Simulation summary

crystal  symmetry  case  method  remark  result
Ni6Co3FeMn2  #25  -  DFT-PBEsol  doubtful: it includes the strain energy of another functional's geometry  formation enthalpy -0.01 eV per atom
BiCsF4  #166  6 GPa  DFT (LDA)  -  effective mass of electrons 1.26 m0
GaIn3As4  #215  -  DFT-PBE  -  formation enthalpy -0.26 eV per atom
Pt3LiB  #191  -  DFT-PBEsol  -  N(E) within ~0.2 eV of EF 0.302 states/eV per atom